Simulation summary

Within PBE+D3(BJ), an atomically thin sheet of ScSbSe₂Te [R3m, No. 160] (1-layer slab) (remark: doubtful) is found to have an EA of 3.99 eV. Within LDA, an atomically thin sheet of ordered WS₁.₅Se₀.₅ [Cm, No. 8] (1-layer slab) is found to have an EA of 3.92 eV. Within HSE06, an atomically thin sheet of SnAsSe₃ is found to have an EA of 4.26 eV. Within r2SCAN, an AlBN₂(11-20) slab [P3m1, No. 156] (7.1-Å-thick slab) is found to have an EA of 2.26 eV.